crystal	symmetry	system	theory	remark	result
HfHgCuLiO4	P2/m, monoclinic	-	HSE06	-	calculated band-gap energy 3.25 eV
GaNi20Ge2B6 (1 0 0)	Fm-3m, cubic	spin polarization neglected	r2SCAN	-	γ_surf 2.28 J m-2
SrTi4As6O24	R-3, rhombohedral	V_O^×	r2SCAN	-	net magnetic moment of the vacancy supercell relative to the pristine supercell 0.00 μB
Bi3Li4SbSe8	R-3m, rhombohedral	-	r2SCAN	-	electronic part of the relative permittivity at the r²SCAN level 10.94
Al3FeNb2	P6_3/mmc, hexagonal	-	r2SCAN	-	net magnetization 0.00 Bohr magnetons per atom
HfAl2SiSe4	P-3m1, trigonal	-	HSE06	-	net magnetization 0.00 Bohr magnetons per atom
Cu2Pt3Co	P4/mmm, tetragonal	-	r2SCAN	-	shear modulus μ 79 GPa; Young modulus 211 GPa
Ca2Hf3O8	C2/m	-	HSE06	-	calculated minimum direct band gap 5.98 eV; density ρ 6.71 g/cm3; decomposition energy ΔE_d (compound minus competing phases) 44 meV atom⁻¹
Na2LiBa4AgTe4F4	P-4m2	-	HSE06	-	calculated minimum direct band gap 3.04 eV; calculated E_gap with SO coupling 2.80 eV
GaBe2PN4	Pmn2_1, orthorhombic	Na_i	r2SCAN, against HSE06's band edges	-	donor ionization energy ΔE_D from the conduction band edge 1.18 eV; deepest defect level measured from the nearest band edge 1.18 eV; acceptor ionization energy ΔE_A from the valence band edge 5.04 eV
Ni5Ge3	C2/c, monoclinic	-	r2SCAN	-	bulk modulus K 178 GPa
Na2CaAl2SiO12P2	Ibca, orthorhombic	-	r2SCAN	-	shear modulus μ 94 GPa; Young modulus 234 GPa
Sn2SeS3	R-3m, rhombohedral	-	r2SCAN+rVV10	-	formation energy from the elements -0.50 eV atom⁻¹
CoThGe2 (1 3 1)	Cmcm, orthorhombic	-	RPBE	on (131), next to Co	RPBE energy barrier for H2 dissociation from the molecularly adsorbed state 0.08 eV; RPBE energy of the H2 dissociation transition state relative to the gas-phase molecule and clean surface -0.02 eV
LaO	P-3m1	-	r2SCAN+rVV10	-	mean atomic volume 23.3 Å³/atom
Mg2Cs3Cl7	I4/mmm, tetragonal	-	r2SCAN	-	net magnetization 0.00 Bohr magnetons per atom